DFT results

La2PAs in R-3m by PBEsol → average volume per atom 28 Å³/atom